First-principles data

Within r²SCAN+rVV10, initially bare α-Al2O3(1-102), after adsorbing 6.6 HBr per nm² (1.22 nm² cell) (remark: a rebuilt layer, which a real surface needn't reach) is found to have a mean Bader charge of added Br bonded to 1 Al of -0.77 e and a ⟨d(Br–Al)⟩ for added Br bonded to 1 Al of 2.378 angstrom.